First-principles data

crystal	space group	method	formation energy [eV per atom]
ordered Ta0.5Nb0.5PtZn4	C2/m	GGA-PBEsol	-0.11